Simulation summary

GGA-PBE predicts that a neutral V vacancy in VMoN2 (space group P63/mmc) (32-atom cell) has a N(E) within ~0.4 eV of E_F of 0.407 states/eV per atom, a spin polarization near the Fermi level of 1.24 % and a maximum atom-resolved spin moment of 0.404 Bohr magnetons.
DFT-LDA predicts that Sb replacing Sn in alpha-tin monoxide (space group No. 129) (x_Sb = 12.5%) has a N(E) within ~0.4 eV of E_F of 0.121 states/eV per atom.
r2SCAN+D3(BJ)+SOC predicts that the neutral N interstitial in VTaC2 (space group No. 123) (calculated in a cell of 32 atoms) has a N(E) within ~0.4 eV of E_F of 0.416 states/eV per atom.
r²SCAN gives a neutral Hf vacancy defect in ordered Hf0.75Ti0.25N (space group No. 221) (calculated in a cell of 32 atoms) a N(E) within ~0.4 eV of E_F of 0.340 states/eV per atom.
PBE+D3 gives a neutral Ga vacancy defect (next to 5 Al and 7 Ga) in ordered Ga0.5Al0.5 (space group No. 6) (calculated in a cell of 32 atoms) a N(E) within ~0.4 eV of E_F of 0.366 states/eV per atom.
GGA-PBEsol gives Ga replacing Ge in WGeSi (space group No. 107) (on 1 of 9 sublattice sites) a N(E) within ~0.4 eV of E_F of 0.225 states/eV per atom.
GGA-PBE predicts that a neutral Al vacancy defect (site 4 of 4) in Al4HfZrC5 (space group No. 160) (calculated in a cell of 33 atoms) (remark: doubtful) has a N(E) within ~0.4 eV of E_F of 0.289 states/eV per atom.
r²SCAN gives As replacing Si in C40 niobium disilicide (x_As = 16.7%) a N(E) within ~0.4 eV of E_F of 0.281 states/eV per atom.
GGA-PBE predicts that Ag5W3 (space group Im-3m) has a N(E) within ~0.4 eV of E_F of 1.073 states/eV per atom.
GGA-PBEsol predicts that a neutral Ag vacancy defect in Au3Ag (space group No. 166) (calculated in a cell of 32 atoms) (remark: doubtful) has a N(E) within ~0.4 eV of E_F of 0.356 states/eV per atom.
GGA-PBEsol predicts that Zn replacing Al in RuCuAl4 (space group No. 123) (x_Zn = 6.25%) has a N(E) within ~0.4 eV of E_F of 0.369 states/eV per atom.
TPSS gives I substituting for Te in 1T-TiTe2 (space group P-3m1) (1 in 18) a N(E) within ~0.4 eV of E_F of 0.509 states/eV per atom.
PW91 predicts that Al substituting for B (next to 2 B, 2 Co, 3 Fe and 2 Ni) in Fe2CoNiB4 (space group Pm) (25% Al) has a N(E) within ~0.4 eV of E_F of 0.586 states/eV per atom, a spin polarization near the Fermi level of -28.92 %, a net magnetic moment of the simulation cell (spin only) of 2.203 Bohr magnetons and a maximum atom-resolved spin moment of 1.274 Bohr magnetons.
optB88-vdW gives Al3In3S7 (space group Pm) a N(E) within ~0.4 eV of E_F of 0.141 states/eV per atom.
r2SCAN+SOC predicts that La5Sn3 (space group No. 193) has a N(E) within ~0.4 eV of E_F of 0.900 states/eV per atom.
GGA-PBEsol gives Pd replacing Rh (next to 6 Rh and 6 Ti) in Ti3Rh5 (space group No. 55) (x_Pd = 10%) (remark: doubtful: the average over energy may be far from the value at the Fermi level itself, and can even change the other way) a N(E) within ~0.4 eV of E_F of 0.536 states/eV per atom.
GGA-PBE gives LaSc2S3 (space group No. 71) a N(E) within ~0.4 eV of E_F of 0.546 states/eV per atom and a ΔH_mix relative to LaS (Fm-3m) and ScS (Fm-3m) of 89.19 meV per atom.
GGA-PBE gives titanium disulfide (TiS2) (space group No. 164) a N(E) within ~0.4 eV of E_F of 0.216 states/eV per atom.
GGA-PBE gives Li4Ag8Zn3Ga (space group No. 221) (remark: doubtful: the k-mesh, or the interpolation on it, may be too coarse) a N(E) within ~0.4 eV of E_F of 0.299 states/eV per atom.
GGA-PBE gives a neutral Si vacancy defect in LaPt3Si (space group No. 6) (calculated in a cell of 30 atoms) a N(E) within ~0.4 eV of E_F of 0.396 states/eV per atom.
GGA-PBE gives TaNbVN3 (space group No. 38) a N(E) within ~0.4 eV of E_F of 0.161 states/eV per atom.
r2SCAN+rVV10 gives Hf3SnSe8 (space group No. 164) a N(E) within ~0.4 eV of E_F of 0.121 states/eV per atom.
r²SCAN gives cubic Laves phase HfZn2 a N(E) within ~0.4 eV of E_F of 0.873 states/eV per atom.
GGA-PBEsol predicts that Fe6Co3PdNi2 (space group No. 65) has a N(E) within ~0.4 eV of E_F of 1.034 states/eV per atom, a spin polarization near the Fermi level of -35.45 % and a maximum atom-resolved spin moment of 2.618 Bohr magnetons.
GGA-PBEsol predicts that a neutral Li self-interstitial in bcc lithium (calculated in a cell of 54 atoms) has a N(E) within ~0.4 eV of E_F of 0.475 states/eV per atom.
r²SCAN predicts that NiRh3Cu2Al2 (space group No. 42) has a N(E) within ~0.4 eV of E_F of 0.768 states/eV per atom.
GGA-PBEsol gives a neutral N vacancy defect in TaNb2N3 (space group No. 189) (calculated in a cell of 36 atoms) a N(E) within ~0.4 eV of E_F of 0.204 states/eV per atom.
GGA-PBE gives Fe substituting for Ni in CaNiZnP2 (space group I-4m2) (1 in 5) a N(E) within ~0.4 eV of E_F of 0.424 states/eV per atom, a spin polarization near the Fermi level of -1.59 %, a net magnetic moment of the simulation cell (spin only) of 1.571 Bohr magnetons and a maximum atom-resolved spin moment of 1.537 Bohr magnetons.
PW91 predicts that Cu3Ni (space group No. 221) has a N(E) within ~0.4 eV of E_F of 0.540 states/eV per atom.
GGA-PBE gives a neutral Pd self-interstitial in kotulskite (palladium monotelluride) (space group No. 194) (calculated in a cell of 32 atoms) a N(E) within ~0.4 eV of E_F of 0.516 states/eV per atom.
GGA-PBEsol predicts that Cd substituting for Ag in AgCu2 (space group P-3m1) (1 in 9) (remark: doubtful) has a N(E) within ~0.4 eV of E_F of 0.306 states/eV per atom.
RPBE gives LaRu3Si2 (space group No. 191) a N(E) within ~0.4 eV of E_F of 0.851 states/eV per atom.